Calculated properties

When Ca on Hf's site next to F on O's site in monoclinic HfO2 (P21/c) (charge 0, spin 1/2, on the O site with 3 Hf at a mean 2.08 Å, about C1 symmetry, nucleus: Hf with 7 O at 1.98 to 2.30 Å, 2.12 Å from the atom with the most spin) is calculated with PBEsol on HSE06 geometries (remark: this charge is never the stable one), the net spin within the atom's Voronoi cell is -0.008 electrons.